Computed values

We ran DFT (r2SCAN) on cubic CuAl5O8 (F-43m) and found that its net magnetic moment μ is 0.00 μ_B/atom.

We ran DFT (PBEsol) on monoclinic Zn3Re4Si5O6N10 (Pm) and found that its net magnetic moment μ is 0.00 μ_B/atom.